NbW₃S₄Se₄ (P6̄m2, #187) by PBEsol+DMFT → largest persistent d-electron local moment in the paramagnet 0.221 μ_B, maximum equal-time d-shell moment 1.709 μ_B, quasi-particle mass in units of the bare band mass 1.114